Computed values

With HSE12s, we obtain for CaMgAuAl (110) [C2/m] (8.1 Å film) a density of states within about 0.2 eV of the Fermi energy of 0.503 states/eV per atom.
Calculations on Mn$_{2}$Ni$_{4}$Zn$_{3}$ (110) [C2/m] (9.9 Å film) with HSEsol yield a density of states within about 0.2 eV of the Fermi energy of 0.298 states/eV per atom, a spin polarization ratio near the Fermi energy of -17.34 % and a highest spin moment of any atom of 4.250 μB.
With SG4, we obtain for a sheet of TaMoS2Se2 [Pmc21] (1 layer) a density of states within about 0.2 eV of the Fermi energy of 0.514 states/eV per atom.
With DFT-PBEsol, we obtain for the (100) surface of PdAu2Zn6 [C2/m] (16.7 Å film) a density of states within about 0.2 eV of the Fermi energy of 0.305 states/eV per atom.
With HSE06+D3(BJ), we obtain for a sheet of NbMo$_{2}$Se$_{4}$Te$_{2}$ [Cm] (2 layers) a density of states within about 0.2 eV of the Fermi energy of 0.441 states/eV per atom.
Calculations on La3Cu2Zn [P4/mmm] with rev-vdW-DF2 yield a density of states within about 0.2 eV of the Fermi energy of 1.142 states/eV per atom.
Calculations on Fe$_{2}$Pt$_{2}$Pd$_{5}$ [C2/m] with DFT-r2SCAN yield a density of states within about 0.2 eV of the Fermi energy of 0.659 states/eV per atom, a spin polarization ratio near the Fermi energy of -40.92 % and a highest spin moment of any atom of 3.504 μB.
With DFT-r2SCAN, we obtain for a (100) film of BaPdSn3 (about 10 Å thick, with Au for the outermost Pd) (remark: doubtful) a density of states within about 0.2 eV of the Fermi energy of 0.303 states/eV per atom.
Calculations on a (010) film of IrCo (about 8 Å thick ({0001} on the underlying hexagonal axes)) with BEEF-vdW yield a density of states within about 0.2 eV of the Fermi energy of 1.386 states/eV per atom, a spin polarization ratio near the Fermi energy of -11.15 % and a highest spin moment of any atom of 1.543 μB.
Calculations on a (001) film of Mo (about 8 Å thick, with Fe for the outermost Mo) with HSE12s (remark: doubtful) yield a density of states within about 0.2 eV of the Fermi energy of 0.633 states/eV per atom and a spin polarization ratio near the Fermi energy of -1.78 %.
With r²SCAN+SOC, we obtain for CaY$_{2}$Ag$_{6}$ (10-10) [P6/mmm] (21.0 Å film) a density of states within about 0.2 eV of the Fermi energy of 0.648 states/eV per atom.
With DFT-PBEsol, we obtain for a (0001) film of MoRu2 (about 13 Å thick, with Co for the outermost Ru) a density of states within about 0.2 eV of the Fermi energy of 1.128 states/eV per atom, a spin polarization ratio near the Fermi energy of -16.38 % and a highest spin moment of any atom of 0.821 μB.
With DFT-r2SCAN, we obtain for a (100) film of Ba$_{2}$Au$_{5}$Ga (about 10 Å thick (on the ordered crystal's own axes)) a density of states within about 0.2 eV of the Fermi energy of 0.382 states/eV per atom.
With DFT-PBEsol, we obtain for Pd$_{13}$Ni$_{2}$ (010) [P-1] (12.6 Å film) a density of states within about 0.2 eV of the Fermi energy of 1.763 states/eV per atom, a spin polarization ratio near the Fermi energy of -43.54 % and a highest spin moment of any atom of 1.016 μB.
Calculations on Sn$_{3}$AsTe$_{2}$ (001) [C2/m] (13.1 Å film) with HISS+SOC yield a density of states within about 0.2 eV of the Fermi energy of 0.311 states/eV per atom.
With DFT-r2SCAN, we obtain for the (100) surface of Nb5Sn [Cmmm] (4.6 Å film) a density of states within about 0.2 eV of the Fermi energy of 0.797 states/eV per atom.
With HSE12s, we obtain for Fe$_{2}$Ni$_{5}$ (001) [C2/c] (12.7 Å film) a density of states within about 0.2 eV of the Fermi energy of 0.210 states/eV per atom, a spin polarization ratio near the Fermi energy of -6.86 % and a highest spin moment of any atom of 3.555 μB.
With DFT-HSE06, we obtain for Au$_{4}$Ag$_{4}$Sn (110) [I4/mmm] (6.3 Å film) (remark: doubtful) a density of states within about 0.2 eV of the Fermi energy of 0.334 states/eV per atom.
Calculations on a sheet of HfNbSn$_{2}$S$_{8}$ [Pm] (1 layer) with r²SCAN+D3(BJ) yield a density of states within about 0.2 eV of the Fermi energy of 0.347 states/eV per atom.
Calculations on HfNi$_{2}$Cu (100) [I4/mmm] (5.6 Å film) with DFT-HSE06 yield a density of states within about 0.2 eV of the Fermi energy of 0.646 states/eV per atom.
Calculations on RhPt$_{5}$Pd$_{4}$ (110) [P4/mmm] (5.8 Å film) with DFT-HSE06 yield a density of states within about 0.2 eV of the Fermi energy of 1.019 states/eV per atom.
Calculations on rhombohedral Po (10-10) (5.5 Å film) with DFT-PBEsol yield a density of states within about 0.2 eV of the Fermi energy of 0.506 states/eV per atom.
With DFT-HSE06, we obtain for the (010) surface of ScPd [Cmcm] (9.8 Å film) a density of states within about 0.2 eV of the Fermi energy of 0.537 states/eV per atom.
Calculations on the (100) surface of MgAgZn2 [I-4m2] (8.2 Å film) with DFT-PBEsol yield a density of states within about 0.2 eV of the Fermi energy of 0.349 states/eV per atom.
With DFT-r2SCAN, we obtain for Ca$_{8}$PN$_{4}$ (001) [F-43m] (15.7 Å film) a density of states within about 0.2 eV of the Fermi energy of 0.226 states/eV per atom.
Calculations on B20 PdAl (110) (6.9 Å film) with optB88-vdW yield a density of states within about 0.2 eV of the Fermi energy of 0.440 states/eV per atom.
With DFT (LDA), we obtain for the (001) surface of Zr2IrP [P21/m] (14.1 Å film) a density of states within about 0.2 eV of the Fermi energy of 0.729 states/eV per atom.
Calculations on the (100) surface of AgAl [C2/m] (8.2 Å film) with HSEsol (remark: doubtful) yield a density of states within about 0.2 eV of the Fermi energy of 0.264 states/eV per atom.
With vdW-DF-C09, we obtain for NbBSe [R-3m] a density of states within about 0.2 eV of the Fermi energy of 0.246 states/eV per atom.
Calculations on a (110) film of HfZrCSi (about 12 Å thick (on the ordered crystal's own axes), with Al for the outermost Si) with DFT-HSE06 yield a density of states within about 0.2 eV of the Fermi energy of 0.379 states/eV per atom.
With DFT-PBEsol, we obtain for RuNi$_{2}$Cu [R3m] a density of states within about 0.2 eV of the Fermi energy of 1.302 states/eV per atom, a ⟨v$_{F}$⟩ of 2.535 10⁵ m/s, a spin polarization ratio near the Fermi energy of -13.63 %, an arithmetic mean of the Voigt and Reuss shear moduli of 97.57 GPa, a Young's modulus (Voigt–Reuss–Hill average) of 256.9 GPa and an elastic stiffness coefficient c$_{11}$ of 398.9 GPa.
Calculations on ZrPtZnIn (110) [F-43m] (9.3 Å film) with GAM (remark: doubtful) yield a density of states within about 0.2 eV of the Fermi energy of 0.281 states/eV per atom.